First-principles data

When an O atom (bonded to 1 In and 2 Ga; 3.04 Å from the defect) at interstitial H (charge +1; as a hydroxyl; nearest metals Ga at 2.5 Å, Ga at 2.6 Å, In at 2.8 Å, Ga at 2.8 Å and In at 2.9 Å) in In-Ga-O in the amorphous phase (In:Ga at. ratio 1:5) is calculated with LAK on r2SCAN geometries (remark: such values missed their lab check; a learned potential made the glass), the oxygen-17 quadrupolar coupling C_Q is 4.18 MHz.